Computed values

formula	system	method	remark	binding energy to a neighboring Ti vacancy (positive = attractive) [eV]
P at an Ti site in a-TiB2	mean of the per-site values	r²SCAN	not checked against measurements; a learned potential made the glass; some hops differ from the host atom's; only 2 sites gave a value; sites were chosen for an easy hop of the host's atom	0.18